First-principles data

We ran r2SCAN+SOC on GePb3C3Sn in R3m and found that its density of states within about 0.2 eV of the Fermi level is 0.329 states/eV per atom.
When orthorhombic Li4CuNI2 in Immm, no. 71 is calculated with DFT (PBEsol) (remark: doubtful), the hole mass (harmonic mean over directions) is 1.126 m_e.
When cubic Hf2MnRu in Fm-3m, no. 225 is calculated with DFT (PBEsol), the bulk modulus is 192 GPa.
We ran PET-OMat-S (machine-learned potential) on orthorhombic NiSn3Pb in C2221, no. 20 and found that its volume is 25.5 Å³/atom.
When MgYAl4 in P-3m1 is calculated with PET-OMat-S (machine-learned potential), the volume is 19.5 Å³/atom.
We ran DFT (r2SCAN) on cubic Rh7Ga in Fm-3m, no. 225 (remark: doubtful) and found that its density of states within about 0.2 eV of the Fermi level is 1.043 states/eV per atom.
When monoclinic Mg2AgZnHg2 in C2/m, no. 12 is calculated with PBEsol+D3 (remark: doubtful: it includes the strain energy of another functional's geometry), the energy of mixing from Mg2AgZn3 and Mg2AgHg3 in the R-3m structure is -12.04 meV/atom.
When In2Al2PSb3 in R3m is calculated with DFT (PBEsol), the elastic Debye temperature is 241.9 K.
When trigonal Pt2ZnGa2 in P-3m1, no. 164 is calculated with hybrid DFT (HSE06), the formation energy is -0.73 eV/atom.
When tetragonal hafnium dioxide (+4.5% uniaxial strain along [001]) is calculated with DFT (LDA), the energy relative to the unstrained cell is 19.85 meV/atom and the uniaxial stress, positive in tension is 12.59 GPa.
We ran HSEsol on tetragonal TaN (tantalum mononitride) in I41md, no. 109 (+0.8% biaxial strain in the (001) plane) and found that its theoretical smallest direct gap is 1.282 eV.
We ran HSE12s on Pt2Mo-type VNi2 in Immm, no. 71 (+0.8% biaxial strain in the (010) plane) and found that its density of states within about 0.2 eV of the Fermi level is 0.631 states/eV per atom, its mean Fermi velocity is 4.856 10⁵ m/s, its energy relative to the unstrained cell is 0.887 meV/atom and its mean in-plane stress, positive in tension is 1.700 GPa.
When trigonal TiMoSSe3 in P3m1, no. 156 (+1.6% biaxial strain in the (0001) plane, other dimensions held) is calculated with HISS (remark: doubtful), the theoretical smallest direct gap is 1.337 eV.
We ran vdW-DF3-opt2 on Ga2Te2Se in I41md and found that its hole mass (harmonic mean over directions) is 0.255 m_e.
When trigonal YScCu2Ge2 in P3m1, no. 156 is calculated with DFT (PBEsol), the density of states within about 0.2 eV of the Fermi level is 0.208 states/eV per atom, the shear modulus (Hill average) is 71.64 GPa, the Young's modulus (Hill average) is 175.5 GPa, the elastic constant C11 is 221.5 GPa, the elastic constant C12 is 77.28 GPa and the elastic constant C13 is 59.47 GPa.
We ran DFT (PBEsol) on CaIn2O4 in Cmcm (+1.5% biaxial strain in the (100) plane) and found that its energy relative to the unstrained cell is 5.372 meV/atom and its mean in-plane stress, positive in tension is 4.480 GPa.
When orthorhombic TiWPtAl3 in Amm2, no. 38 (-3% uniaxial strain along [010]) is calculated with HISS, the density of states within about 0.2 eV of the Fermi level is 0.190 states/eV per atom, the energy relative to the unstrained cell is 6.620 meV/atom and the uniaxial stress, positive in tension is -4.987 GPa.
When monoclinic Ca2P2O7 (dicalcium pyrophosphate) in C2/m, no. 12 is calculated with hybrid DFT (HSE06), the theoretical smallest direct gap is 7.398 eV.
We ran DFT (PBEsol) on hexagonal RbGaGe in P63/mmc, no. 194 and found that its formation energy is -0.18 eV/atom.
When Sn2Cd4SeTe5 in P3m1 is calculated with DFT (PBEsol), the elastic constant C44 is 28.78 GPa, the Poisson's ratio (Hill average) is 0.315, the longitudinal speed of sound in a polycrystal is 3.479 km/s, the transverse speed of sound in a polycrystal is 1.808 km/s and the elastic Debye temperature is 199.8 K.
We ran PET-OMat-S (machine-learned potential) on trigonal CaLaPd2As2 in P-3m1, no. 164 (+3.6% uniaxial strain along [11-20], other dimensions held) and found that its lowest optical phonon at the zone centre (negative if imaginary) is 56.94 cm⁻¹.
We ran DFT (r2SCAN) on MgLu2SiO6 in I4/m and found that its mean electron effective mass is 0.71 m_e.
When Sr2Mg2SiGe in P4mm is calculated with optB88-vdW, the formation energy is -0.49 eV/atom.
We ran HSE06+D3(BJ) on trigonal ZrSn2S2Se4 in P3m1, no. 156 and found that its volume is 23.5 Å³/atom.